DFT results

According to r2SCAN+rVV10, the reaction Si-H* + SiH2(NEt2)2 → Si-SiH2(NEt2)* + HNEt2 (ligand exchange on a hydrogen-ended surface) on (2×1)-reconstructed Si$_{0.5}$Ge$_{0.5}$(100) surface with each dimer atom capped by a single hydrogen atom (1.22 nm² cell) (remark: one random arrangement of the alloy) has an interatomic distance of the newly created Si-Si bond in the reaction product of 2.36 Å.